formula; system; functional; shortest Si-O distance (center to ligand) [Å]; longest Si-O distance (center to ligand) [Å]; smallest O-Si-O angle [degrees]; largest O-Si-O angle [degrees]
gaseous Si(OH)2(OMe)2; name: dihydroxydimethoxysilane; ωB97X-D3(BJ); 1.627; 1.637; 107; 115